Ca3Sc [P-3, No. 147]
functional: r²SCAN
D_calc: 1.79 g/cc
formation energy with respect to competing phases: 19 meV/atom
crystal binding energy relative to isolated atoms: 2.55 eV per atom
electronic DOS g(E_F): 0.66 per eV per atom

W3Ru3Cd [Cm, No. 8]
functional: r²SCAN
D_calc: 14.64 g/cc
formation energy with respect to competing phases: 72 meV/atom
crystal binding energy relative to isolated atoms: 6.22 eV per atom
electronic DOS g(E_F): 0.63 per eV per atom

Ru2Ag3As5 [I4/mmm, No. 139]
functional: r²SCAN+rVV10
D_calc: 8.58 g/cc
formation energy with respect to competing phases: 319 meV/atom
crystal binding energy relative to isolated atoms: 3.78 eV per atom
electronic DOS g(E_F): 0.33 per eV per atom

MgNi2Bi [Cmcm, No. 63]
functional: r²SCAN+rVV10
D_calc: 8.22 g/cc
formation energy with respect to competing phases: 71 meV/atom
crystal binding energy relative to isolated atoms: 3.63 eV per atom
electronic DOS g(E_F): 0.66 per eV per atom

HfCrSn2 [Pbam, No. 55]
functional: r²SCAN
D_calc: 9.58 g/cc
formation energy with respect to competing phases: 60 meV/atom
crystal binding energy relative to isolated atoms: 4.23 eV per atom
electronic DOS g(E_F): 0.49 per eV per atom

Gd2IrO5 [P2_1/c, No. 14]
functional: r²SCAN
D_calc: 10.02 g/cc
formation energy with respect to competing phases: 82 meV/atom
crystal binding energy relative to isolated atoms: 6.29 eV per atom
electronic DOS g(E_F): 0.30 per eV per atom

Pt2SnVSe6 [P1, No. 1]
functional: r²SCAN+rVV10
D_calc: 7.89 g/cc
formation energy with respect to competing phases: 52 meV/atom
crystal binding energy relative to isolated atoms: 4.26 eV per atom
electronic DOS g(E_F): 0.12 per eV per atom

In2B [P-1]
functional: GGA-PBEsol
D_calc: 6.32 g/cc
electronic DOS g(E_F): 0.15 per eV per atom

indium [R-3m, No. 166], spin-unpolarized
functional: r²SCAN
D_calc: 7.02 g/cc
crystal binding energy relative to isolated atoms: 2.40 eV per atom
electronic DOS g(E_F): 0.395 per eV per atom
observed: In (A6, I4/mmm): density = 7.31 g/cm³ (298 K); In (I4/mmm): cohesive energy = 58 kcal/mol (298 K)

SnWO5 [Cmcm, No. 63]
functional: r²SCAN+rVV10
D_calc: 6.62 g/cc
formation energy with respect to competing phases: 132 meV/atom
crystal binding energy relative to isolated atoms: 5.77 eV per atom

Fe3Ge [I4/mmm]
functional: r²SCAN
D_calc: 8.18 g/cc
formation energy with respect to competing phases: 48 meV/atom
crystal binding energy relative to isolated atoms: 4.50 eV per atom
electronic DOS g(E_F): 0.57 per eV per atom

Sb2SiTe5 [P1]
functional: r²SCAN+rVV10
D_calc: 5.87 g/cc
formation energy with respect to competing phases: 63 meV/atom
crystal binding energy relative to isolated atoms: 2.93 eV per atom
electronic DOS g(E_F): 0.22 per eV per atom

PrNi3 [R-3m]
functional: r²SCAN
D_calc: 8.82 g/cc
formation energy with respect to competing phases: 5 meV/atom
electronic DOS g(E_F): 0.73 per eV per atom

HfWO5 [Cc, No. 9]
functional: r²SCAN+rVV10
D_calc: 8.42 g/cc
formation energy with respect to competing phases: 84 meV/atom
crystal binding energy relative to isolated atoms: 7.09 eV per atom

Cu2Be2GeO5 [Ibam]
functional: r²SCAN
D_calc: 4.57 g/cc
formation energy with respect to competing phases: 98 meV/atom
crystal binding energy relative to isolated atoms: 5.15 eV per atom

CaGa2WTe6 [P-31m]
functional: r²SCAN
D_calc: 5.91 g/cc
formation energy with respect to competing phases: 255 meV/atom
crystal binding energy relative to isolated atoms: 3.31 eV per atom
electronic DOS g(E_F): 0.50 per eV per atom

CaCl2F12 [P-3]
functional: r²SCAN
D_calc: 2.52 g/cc
formation energy with respect to competing phases: 81 meV/atom
crystal binding energy relative to isolated atoms: 2.31 eV per atom

MgZrCo4 [F-43m, No. 216]
functional: GGA-PBEsol
D_calc: 7.58 g/cc
formation energy with respect to competing phases: -32 meV/atom
electronic DOS g(E_F): 1.09 per eV per atom

Sc2MnCo3 [P6_3/mmc, No. 194]
functional: rev-vdW-DF2
D_calc: 6.69 g/cc
formation energy with respect to competing phases: 0 meV/atom
electronic DOS g(E_F): 0.75 per eV per atom

Zn2SeS [Pna21]
functional: r²SCAN+rVV10
D_calc: 4.81 g/cc
formation energy with respect to competing phases: 8 meV/atom
crystal binding energy relative to isolated atoms: 3.18 eV per atom

In2Ta2O5 [Amm2, No. 38]
functional: r²SCAN
D_calc: 7.42 g/cc
formation energy with respect to competing phases: 35 meV/atom
crystal binding energy relative to isolated atoms: 6.25 eV per atom
electronic DOS g(E_F): 0.11 per eV per atom

barium oxide [P6_222, No. 180]
functional: r²SCAN
D_calc: 5.61 g/cc
formation energy with respect to competing phases: 106 meV/atom
crystal binding energy relative to isolated atoms: 5.09 eV per atom
observed: BaO (Fm-3m): cohesive energy = 983 kJ/mol (298 K, standard enthalpy of atomisation); BaO (halite, Fm-3m): density = 6.09 g/cm³ (calculated from molar volume)

ZnGe2Sb2 [C2/m, No. 12]
functional: r²SCAN+rVV10
D_calc: 5.57 g/cc
crystal binding energy relative to isolated atoms: 3.06 eV per atom
electronic DOS g(E_F): 0.052 per eV per atom

CaAgTe2 [C2, No. 5]
functional: r²SCAN
D_calc: 5.55 g/cc
crystal binding energy relative to isolated atoms: 3.34 eV per atom